{"compound": "BaCo₃O₆", "space_group": "#12", "system": "absolute temperature 600 K", "method": "r2SCAN+U", "lattice thermal conductivity within one 100 nm grain (a) [W/(m K)]": 16, "lattice thermal conductivity within one 100 nm grain (b) [W/(m K)]": 15, "lattice thermal conductivity within one 100 nm grain (c) [W/(m K)]": 2.7}
{"compound": "Ba3Te2O9", "space_group": "P63/mmc", "method": "r2SCAN", "remark": "without LO-TO splitting", "highest zone-center phonon frequency [cm⁻¹]": 764}
{"compound": "YAgOTe", "space_group": "#129", "method": "r2SCAN", "vibrational free energy (50 K) [meV/atom]": 33, "vibrational free energy (100 K) [meV/atom]": 28, "vibrational free energy (200 K) [meV/atom]": 6, "vibrational free energy (298 K) [meV/atom]": -26, "vibrational free energy (600 K) [meV/atom]": -167, "vibrational free energy (1000 K) [meV/atom]": -412}
{"compound": "Ag₂BeSiTe₄", "space_group": "#82", "method": "HSE06+SOC", "undoped conductivity over relaxation time (a, 900 K) [×10¹⁸ per Ω m s]": 0.00042, "undoped conductivity over relaxation time (c, 900 K) [×10¹⁸ per Ω m s]": 0.00036}